First-principles data

Compound, Case, Functional, Remark, "Core-level Rh 3d5/2 binding energy (from the Fermi level, calibrated to one measured line) [eV]", Core-level Rh 3d5/2 binding-energy shift (relative to the substrate's own line) [eV]
bare Rh(111), "surface Rh atom (bonded to 9 Rh, and to Cl of the adsorbate; 0.1 Å above the adsorbate-free surface's top heavy atom; one of 7 alike) beside the adsorbed product of the step WCl4* → WCl3* + Cl* (earlier: WCl5 dissociates at its bond to Cl), coverage 1.01 per nm²", PBEsol ΔSCF on r²SCAN+rVV10 geometries, "its lab check passed, but had no case like this; the product may have lower forms", 306.91, -0.31